At the ωB97M-V//r²SCAN+rVV10 level, adsorbed F on the Cl-saturated Si(111) surface, one Cl per surface Si atom (coverage 0.87 per nm²) (remark: not checked against measurements; a bond of the surface opens) shows a binding energy to the surface (negative if bound) of -2.73 eV and an adsorption energy relative to ½ F2 of -1.91 eV.

According to RPBE-D3//r²SCAN+rVV10, atomic O adsorbed on amorphous SiO2 with 4.1 Si-CH3 per nm² (coverage 0.69 per nm²) (remark: not checked against measurements; one small patch, and a learned potential made the glass; at best metastable, as a reacted form is lower in r2SCAN+rVV10; a bond of the surface opens) has a binding energy to the surface (negative if bound) of -1.70 eV and an adsorption energy relative to ½ O2 of 1.19 eV.